{"formula": "ZnO", "case": "vacancy–Mg complex (Va_Zn–Mg_Zn), charge +1, spin 3/2, about Cs symmetry, nucleus: Zn with 4 O at 1.94 to 2.01 Å, 3.97 Å from the atom with the most spin, mean of 2 alike", "xc": "PBEsol on HSE06 geometries", "remark": "the isotropic part lacks core polarization", "a_iso(⁶⁷Zn) [MHz]": -5.19, "axial hyperfine parameter b(⁶⁷Zn) (where A∥ = a + 2b) [MHz]": -0.55}